First-principles data

Ti₂Ni₃Bi₃ (space group Imm2) was studied in r²SCAN+rVV10, where its crystal density equals 9.40 g/cc, its energy above the lowest-energy combination of other phases equals 62 meV atom⁻¹, its E_coh per atom equals 4.27 eV per atom and its D(EF) equals 0.46 per eV per atom.
Within rev-vdW-DF2, Ge₂Se₃ (space group R-3m) is found to have a formation energy of -0.2 eV per atom.
Within r²SCAN+rVV10, the (201) surface of BiSbSe3 (space group P21/m) is found to have a γ_surf of 0.3 J/m2.
Ni₄Pd (space group Cm) was studied in r²SCAN+rVV10, where its K0 equals 215 GPa.